DFT results

Ba₄AsS₃ [Pm3̄m] | r2SCAN | density 4.390 g/cm³ | mean distance to the nearest neighbour 3.242 Å | lattice constant a 6.483 Å | mean distance from the S site to its 6 nearest neighbours 3.242 Å
AgPd₂Hg [Fm3̄m] | r2SCAN | density 12.91 g/cm³ | mean distance to the nearest neighbour 2.792 Å | lattice constant a 6.448 Å | mean distance from the Hg site to its 8 nearest neighbours 2.792 Å